Computed values

| crystal | symmetry | functional | remark | largest long-lived d-shell local moment in the paramagnetic state [μB] | max. d-shell μ_inst [μB] |
|---|---|---|---|---|---|
| MoWSe4 | Cm, no. 8 | PBEsol+DMFT | - | 0.000 | 1.749 |
| MnCd2Se3 | P63mc, no. 186 | PBEsol+DMFT | not the ground state | 4.844 | 4.860 |